Calculated properties

DFT (r2SCAN) gives a V3O(113) slab (space group P4_2/mnm, tetragonal) a surface energy γ of 2.11 J/m2.